First-principles data

r²SCAN+D3(BJ) gives monoclinic BiSbSSe₂ [Pm] a hole mass (harmonic mean over directions) of 0.595 m_e, a shear modulus (Hill average) of 20.84 GPa, a Young's modulus (Hill average) of 51.99 GPa, an energy of mixing from Sb2SSe2 and Bi2SSe2 in the R3m structure of 0.400 meV/atom and a Poisson's ratio (Hill average) of 0.247.
HLE17 predicts that cubic ordered Mg₀.₂₅Cd₀.₇₅Se [P4̄3m] has a hole mass (harmonic mean over directions) of 0.437 m_e.